Calculated properties

| compound | theory | shear modulus G [GPa] | E-modulus [GPa] |
|---|---|---|---|
| keithconnite (Pd$_{20}$Te$_{7}$) | r2SCAN+rVV10 | 24 | 69 |